1. orthorhombic ErCoO3 (erbium cobalt oxide) (Pnma), (112) surface plane, no spin: r2SCAN+rVV10 surface energy 2.13 J/m2